First-principles data

r2SCAN+rVV10 with HSE06 band edges run on F-43m CuI(111)A on P-3m1 SrZn2P2(0001) finished: VBM of CuI relative to SrZn2P2 = 0.296 eV, CBM of CuI relative to SrZn2P2 = 1.41 eV